[r²SCAN] amorphous oxide with a metal composition of In:Ga:Zn = 1:2:1, O atom (bonded to 2 In and 2 Ga; 3.87 Å from the defect) at interstitial H (charge +1; as a hydroxyl; nearest metals Ga at 2.5 Å, Ga at 2.5 Å, In at 2.6 Å, Ga at 2.9 Å and Ga at 3.3 Å) (remark: not checked against measurements; a learned potential made the glass; without the cell's charged background, about 0.2 eV higher per unit of positive charge; with the core hole its sign may differ): initial-state O 1s binding energy relative to the average for oxygen in the defect-free film = -0.33 eV, initial-state oxygen 1s core-electron binding energy minus that of the same atom without the defect = 0.03 eV
[LDA] rocksalt AlN co-doped with 4.17% Hf on the cation sublattice and 4.17% C on the anion sublattice, zero stress, one Al46Hf2C2N46 special quasirandom structure (SQS) (remark: not checked against measurements): unit-cell parameter a = 4.050 Å
[r2SCAN on r2SCAN+rVV10 geometries] bare Mo(110), intact adsorbed N2O, coverage 0.89 per nm² (remark: at best metastable, as a reacted form is lower): work function with the adsorbate present = 4.82 eV
[transition-state theory on rev-vdW-DF2//r2SCAN+rVV10] NH2/NH3-terminated AlN(0001), with NH2 on 3/4 and NH3 on 1/4 of the topmost Al atoms, reaction AcOH → C2H3O2* + H* (AcOH = acetic acid), in-plane cell area 1.00 nm², pressure of the gas 10 Pa (remark: this method missed its lab check on sticking probabilities; the polar slab has an unscreened field): log10 of the rate constant from the adsorbed state in s⁻¹ at 250 °C = 12.5, lg(k_rev/s⁻¹), T = 250 °C = 11.2, log10 of the one-way (forward) rate per site in s⁻¹ at 250 °C, with no reverse reaction = 4.3